Simulation summary

Crystal; Case; Theory; Remark; Result
AlEt3 adsorbed on a free monolayer of h-BN; coverage 0.74 per nm², intact; RPBE-D3//r²SCAN+rVV10; "not checked against measurements; counts from the monomer, though the vapour can be largely dimers"; binding energy to the surface (negative if bound) -0.65 eV
α-cristobalite SiO₂ (101) with silanol number αOH = 4.9 nm⁻² (single silanols); "C atom (in C2H5Al; bonded to 3 H and Al) of the adsorbed product of the step O-AlMe2* + H → O-AlMe(CH2)* + H2 (earlier: AlMe3 monomer binds at O-H and loses Me as CH4), coverage 0.61 per nm²"; HSE06 ΔSCF on r²SCAN+rVV10 geometries; "its lab check passed, but had no case like this; the product may have lower forms"; C 1s core-electron binding energy (CEBE) from the adsorbate-free substrate's vacuum level on a scale anchored to one measured line 289.21 eV
gas-phase dissociative electron attachment e⁻ + AlCl(NHtBu) → AlCl⁻ + NHtBu; -; PBE0-D3(BJ)//ωB97X-D3(BJ); not checked against measurements; thermochemical threshold at 0 K 2.00 eV
otherwise clean Ge(001)-(2×1) with the first atom dimerised to one Sn atom; reaction H* + H* → H2(g) (recombinative desorption) at neighbouring atoms of two dimers in one row (Ge-H and Ge-H), 2.56 nm² cell; HSE06-D3(BJ)//r²SCAN+rVV10; not checked against measurements; "reaction energy to the separated products 1.00 eV; energy of reaction to the adsorbed products (desorption not included) 0.90 eV; E_des of the gaseous product 0.10 eV"